tetragonal MgZnSe₂ (P4̄m2, tetragonal), As replacing Zn, alloy with ordered site occupancies; HSE06 hybrid DFT; d_min(As–Se), q = -1 2.56 Å; magnitude of the As displacement from its lattice site for defect charge -1 0.93 Å